DFT-r2SCAN gives Au2Sb (P63/mmc) a computed band gap Eg of 0.00 eV.
DFT-HSE06 predicts that a neutral O vacancy (site 1 of 4) in MgV2P2O10 (C2/m) (30-atom cell, from the pure elements) (remark: doubtful: it includes the strain energy of another functional's geometry) has an E_form of 3.58 eV.
PET-OMAD-S (machine-learned potential) predicts that Sc₃Au₄ (I4/mmm) has an atomic volume of 18.7 Å³ per atom.
DFT-PBEsol gives YBi₂Cu₃O₆ (C2/m) a formation energy from the elements of -1.36 eV atom⁻¹.